First-principles data

formula; space group; system; method; remark; energy of formation [eV]
CoIrCaSi2; I-4m2; neutral Ca_Ir defect, 25-atom cell, from the pure elements; DFT (r2SCAN); -; 5.0
Ti2IrPtCu2Al2; P-4m2; neutral Cu vacancy (site 1 of 2), 32-atom cell, from the pure elements; DFT (PBEsol); -; 0.3
AuPt2Ba6; P-31m; neutral v_Pt defect, 27-atom cell, from the pure elements; DFT (r2SCAN); doubtful; 2.1
Ir2Cu3Al5; C2/m; neutral Al vacancy (next to 5 Al, 4 Cu and 2 Ir), 30-atom cell, from the pure elements; DFT (PBEsol); -; 2.7
Mo3TiS7Se; Pm; neutral v_Mo defect (next to 4 S and 2 Se), 24-atom cell, from the pure elements; r2SCAN+D3(BJ); doubtful: the cell, or its vacuum, may be too small for this result; 6.0
CoMoTiHf; F-43m; neutral Mo_Hf defect, 32-atom cell, from the pure elements; DFT (PBEsol); -; 0.1
Lu2O2Se; P63/mmc; neutral O_i defect, 30-atom cell, from the pure elements; hybrid DFT (HSE06); doubtful: it includes the strain energy of another functional's geometry; 0.0
SnGeSeTe; R3m; neutral Te_Se defect, 28-atom cell, from the pure elements; optB88-vdW; doubtful: it includes the strain energy of another functional's geometry; 0.6
V2TiSi6; C222; neutral Va_Si defect (next to 5 Si, 1 Ti and 4 V), 36-atom cell, from the pure elements; DFT (r2SCAN); -; 2.7
PtTi3C2; P63/mmc; neutral v_Ti defect (6-fold site), 48-atom cell, from the pure elements; hybrid DFT (HSE06); doubtful: it includes the strain energy of another functional's geometry; 7.8
Zn4Ni3; P63/m; neutral v_Ni defect, 28-atom cell, Ni-rich; DFT (r2SCAN); -; 1.0
As10Te3; R-3m; neutral As_Te defect (3-fold site), 52-atom cell, As-rich; rVV10; -; -0.1
SrRaBr4; R-3m; neutral v_Sr defect, 24-atom cell, from the pure elements; DFT (r2SCAN); -; 9.5
Bi2AuK5; R-3m; neutral K_Au defect, 32-atom cell, from the pure elements; DFT (PBEsol); -; 1.3
Zr6Ba2O13; C2/m; neutral v_Zr defect (site 2 of 3), 42-atom cell, from the pure elements; DFT (r2SCAN); -; 0.4
Mo2TaTi; P4/mmm; neutral v_Ta defect, 32-atom cell, from the pure elements; BEEF-vdW; doubtful: it includes the strain energy of another functional's geometry; 3.5
SnCdS2; P4/mmm; neutral v_Sn defect, 32-atom cell, from the pure elements; r2SCAN+D3(BJ); -; 0.3
Sn2CuPd; P-3m1; neutral Sn_Pd defect, 36-atom cell, from the pure elements; DFT (r2SCAN); doubtful; 2.0
Mo2NbTi; Fm-3m; neutral v_Mo defect, 32-atom cell, from the pure elements; DFT (PBEsol); -; 2.6
Au15Pt; P-6m2; neutral N_i defect, 32-atom cell, Au-rich; PET-OMAD-S (machine-learned potential); -; 3.2
SnGePbSi5; Cm; neutral v_Sn defect, 32-atom cell, from the pure elements; PET-MAD-S 1.6 (machine-learned potential); -; 1.7
In3Ti5; Cmmm; neutral v_In defect (next to 4 In and 8 Ti), 32-atom cell, In-rich; DFT (r2SCAN); -; 2.1
Ga2InPAs2; P3m1; neutral v_As defect (next to 4 In), 36-atom cell, from the pure elements; DFT-LDA; doubtful: it includes the strain energy of another functional's geometry; 1.9
RuV2; P-3m1; neutral Va_V defect (next to 8 V), 36-atom cell, V-rich; SevenNet-0 (machine-learned potential); -; 1.7